rutile SnO2, indium-indium pair (In_Sn–In_Sn), charge -1, spin 1/2, about Cs symmetry, nucleus: Sn with 6 O at 2.05 to 2.08 Å, 4.76 Å from the atom with the most spin, mean of 2 alike by PBEsol on HSE06 geometries (remark: the isotropic part lacks core polarization) => isotropic ¹¹⁹Sn hyperfine coupling constant A_iso 24.4 MHz, anisotropic part (A∥ − a)/2 of the ¹¹⁹Sn hyperfine interaction -0.34 MHz